[r²SCAN] VAs2 (vanadium diarsenide) in I4/mcm, No. 140: heat of formation = -0.34 eV/atom
[PBEsol] Zr2TiGe2C2 in P-3m1: theoretical energy band gap = 0.00 eV
[r²SCAN] Li2Si4O9 (lithium tetrasilicate) in C2/c, No. 15: magnetization M = 0.00 μB/atom
[r²SCAN] N8YZr5 in I-4, No. 82: elastic shear modulus = 84 GPa, modulus of elasticity = 220 GPa
[r²SCAN] Au3CaCuSi4Y3 in P63/mmc, No. 194: volumetric mass density = 7.28 g/cm3, E_compound − E_competing phases = 15 meV/atom, crystal binding energy relative to isolated atoms = 4.76 eV/atom, electronic density of states at the Fermi level N(E_F) = 0.25 per eV per atom
[r2SCAN+rVV10] AlF7Se in P-1, No. 2: V/N = 13.8 A^3/atom
[r²SCAN] GaO5ScSi in Pnma, No. 62: elastic shear modulus = 64 GPa, modulus of elasticity = 166 GPa
[r2SCANh] BiGa24In8P31 in Cm, No. 8: V/N = 21.8 A^3/atom
[r2SCAN+rVV10] InMo2O4 in P-1: magnetization M = 0.00 μB/atom
[r²SCAN] AuCrO2 in R-3m: volumetric mass density = 9.72 g/cm3, E_compound − E_competing phases = 49 meV/atom, crystal binding energy relative to isolated atoms = 4.74 eV/atom
[r²SCAN] Hf2KO12V3 in R-3c, No. 167: V/N = 16.7 A^3/atom
[r²SCAN] Cu2Ni3Pt13 in P-31m, No. 162: V/N = 14.3 A^3/atom